First-principles data

* diamond cubic Si in Fd-3m, Zn on Si's site next to interstitial O, charge -1, spin 1/2, about Cs symmetry, nucleus: Si with 4 Si at 2.36 to 2.37 Å, 5.56 Å from the atom with the most spin: HSE06 hybrid DFT Voronoi atomic spin population ρ 0.058 electrons, s-projected spin magnetization within the atom's PAW sphere 0.005 electrons, p-orbital spin population in the atom's PAW sphere 0.015 electrons, atomic d spin population ρ_d (PAW sphere) 0.003 electrons